Simulation summary

harmonic transition-state theory on rev-vdW-DF2 predicts that the reaction Ti(N(CH3)2)3(Cp)* + H* → Ti(N(CH3)2)3* + CpH* on Si-terminated C49-TiSi2(021) (axes a < c < b) (remark: this method missed its lab check on barriers; the path may rise further; only an estimate, as no saddle converged) has a log10 of the forward rate constant in s⁻¹ (200 °C, per site at unit coverages) of -3.6, a log10 of the forward rate constant in s⁻¹ (300 °C, per site at unit coverages) of -0.5, a log10 of the forward rate constant in s⁻¹ (400 °C, per site at unit coverages) of 1.8 and a log10 of the backward rate constant in s⁻¹ (300 °C, per site at unit coverages) of -4.9.
HISS gives a Sr dopant on a Zr site (Sr_Zr) in monoclinic zirconium dioxide (net spin moment: 2 μB for charge +2, 1 μB for charge +1, metastable defect configuration for charge +1) (remark: the same atoms are lower as another defect; such values missed their lab check) a vertical emission energy if radiative (electron capture at charge +2) of 3.73 eV.
DFT-HSE06 predicts that O_i defect in amorphous In-Ga-Zn oxide, cation ratio In:Ga:Zn = 3:1:1 (at a site where it rests at charge 0 as a peroxide ion, with O bonded to Zn at 2.00 Å, In at 2.19 Å, In at 2.21 Å, and O bonded to In at 2.33 Å, In at 2.42 Å, Zn at 2.50 Å, In at 2.55 Å, Fermi level at the conduction band minimum, against ½O2) (remark: a learned potential made the glass; not checked against measurements, and a related check on crystals missed; one site in one model; includes a lasting rearrangement of the glass) has a formation energy (charge -2) of -0.39 eV.
rev-vdW-DF2 gives an ordered monolayer of the carboxylic acid C11H5F17O2 (R-COOH → RCOO* + H*, R = 1H,1H,2H,2H-perfluorodecyl, H* on a surface anion) on pristine GaN(10-10) (2.43 × 10¹⁴ molecules/cm², 2 per cell) (remark: this kind of calculation missed its lab check) a monolayer thickness (from the uncoated surface's top atom to the molecules', not counting H) of 11.2 Å.